DFT results

(100) Cr₅Co surface (Cmmm), film thickness 5.9 Å by r2SCAN meta-GGA (remark: doubtful) => net spin moment 0.60 μ_B/atom
Fe₂Co₂Ni (R3m) by AM05 => net spin moment 1.78 μ_B/atom
Ba₂RhNi (R3m) by HISS => net spin moment 0.29 μ_B/atom
LiPrO₂ (P2₁/c) by HLE17 => net spin moment 0.50 μ_B/atom
L21 TmPd₂Sn by WC => net spin moment 0.35 μ_B/atom
MoPt₆Ni₅, (001)-oriented slab, ~11 Å thick ({110} of the parent tetragonal lattice), outermost Ni replaced by Fe by r2SCAN meta-GGA (remark: doubtful) => net spin moment 0.68 μ_B/atom
Sr₃HfFeRuO₉ (P3m1) by DFT-LDA => net spin moment 0.27 μ_B/atom
(110) Mn₂CoSn surface (F4̄3m), film thickness 4.2 Å by HSE06 hybrid DFT => net spin moment 2.55 μ_B/atom
La₃MnGaS₇ (P6₃) by DFT (PBEsol) (remark: not the ground state) => net spin moment 0.42 μ_B/atom
(110) CsCl-type neptunium monoarsenide surface, film thickness 12.1 Å by DFT (PBEsol) => net spin moment 1.97 μ_B/atom
Zr6Fe7 (R-3m) by DFT (PBEsol) => net spin moment 0.63 μ_B/atom
(010) RuIrCo₄ surface (Amm2), film thickness 5.2 Å by DFT (PBEsol) => net spin moment 1.22 μ_B/atom
Mg4FeRh5 (P4/mmm), (101) surface, 12.0 Å film by DFT (PBEsol) (remark: doubtful) => net spin moment 0.42 μ_B/atom
BaSr₈Ca₄, (100)-oriented slab, approximately 7 Å thick, indexed in the ordered unit cell, with Eu on the outermost Ca sites by EV93 => net spin moment 1.23 μ_B/atom
MnFeCo₄Pd₂Ni₈ (Fmmm) by r2SCAN meta-GGA => net spin moment 1.25 μ_B/atom
(110) Pt₅Ni₄ surface (I4/mmm), film thickness 5.7 Å by DFT (PBEsol) => net spin moment 0.49 μ_B/atom